crystal, space group, system, method, result
VRh, P4/mmm, -, GGA-PBEsol, bulk modulus 259 GPa
Ti₄PdCu, P4/mmm, -, vdW-DF2, density of states within about 0.2 eV of the Fermi level 0.591 states/eV per atom
V₉Se₈, P1, -, GGA-PBEsol, volume 16.2 Å³/atom
ordered W₀.₆Mo₀.₄, Fmmm, "uniaxial strain ∥ [001]: +1.5%, transverse dimensions constant", r²SCAN, "density of states within about 0.2 eV of the Fermi level 0.480 states/eV per atom; uniaxial stress, positive in tension 7.010 GPa"